Simulation summary

Nb10CuRh (space group C2/m) by LDA (remark: doubtful: it includes the strain energy of another functional's geometry) → ΔE_mix vs. Cmmm Nb5Rh and Cmmm Nb5Cu 3.097 meV/atom